Calculated properties

compound, system, theory, remark, Ga 2p BE shift vs. mean Ga BE of the defect-free film [eV]
amorphous ternary oxide containing indium and gallium in a mole ratio of 1 to 5, "Ga atom (with a share of the trapped electrons; neighbours O at 1.85, 1.86 and 1.92 Å; nearest metal Ga at 2.44 Å; 4.18 Å from the defect) at interstitial H (charge -1; as a hydroxyl; nearest metals Ga at 2.6 Å, Ga at 2.6 Å, Ga at 2.7 Å, Ga at 2.8 Å and Ga at 3.0 Å)", HSE06 ΔSCF on r²SCAN geometries, "not checked against measurements; a learned potential made the glass; metals trap two of the electrons, and in HSE06 such forms are almost never as stable as charge +1; includes a lasting rearrangement of the glass; without the cell's charged background, about 0.2 eV higher per unit of positive charge", -0.53
a-InGaZnO (In:Ga:Zn = 1:4:1), "Ga atom (neighbours O at 1.83, 1.87 and 1.88 Å; H at 1.60 Å; nearest metal Ga at 3.04 Å; 1.6 Å from the defect) at an O vacancy holding one H (charge -1; as H on metal; the missing O was bonded to 1 In, 1 Ga and 1 Zn; nearest metals Ga at 1.7 Å, In at 2.0 Å, Zn at 2.2 Å, Ga at 3.2 Å and Ga at 3.7 Å)", LAK ΔSCF on r²SCAN geometries, "not checked against measurements; a learned potential made the glass; metals trap two of the electrons, and in HSE06 such forms are almost never as stable as charge +1; without the cell's charged background, about 0.2 eV higher per unit of positive charge", 0.22